Calculated properties

| formula | symmetry | theory | result |
|---|---|---|---|
| W$_{2}$RhIr$_{5}$ | Amm2, no. 38 | r²SCAN | unscreened intraband plasma energy 4.67 eV; smallest principal Drude plasma energy ħω_p 4.48 eV; total solar absorptance of an opaque surface 40 %; luminous transmittance T$_{lum}$ for a 10 nm thin film 10 %; spectral width of the hyperbolic regime 0.00 eV; absorptive part ε$_{2}$ of the interband dielectric function averaged from 800 to 2500 nm 38 |
| V$_{2}$CrPtN | P4/mmm, no. 123 | r²SCAN | V-3d N(E$_{F}$) per eV per V atom 1.17; Cr-3d N(E$_{F}$) per eV per Cr atom 0.51; Pt-5d N(E$_{F}$) per eV per Pt atom 0.27; N-2p N(E$_{F}$) per eV per N atom 0.077 |